| crystal | system | functional | remark | most stable defect charge state with the Fermi energy at the amorphous La2O3 valence-band edge [e] | most stable charge state when EF lies at the CBM of a-La2O3 [e] |
|---|---|---|---|---|---|
| O_i point defect near the interface of a-La2O3 on a-SiO2 | z = 3.3 Å into a-La2O3 (z = 0 at interface 1), bonding neighbors: q = 0, 3 La + 1 O, and q = -2, 4 La | HISS | one site in one model; shallow levels aren't counted; the defect moves or rebonds away from this site | 0.00 | -2 |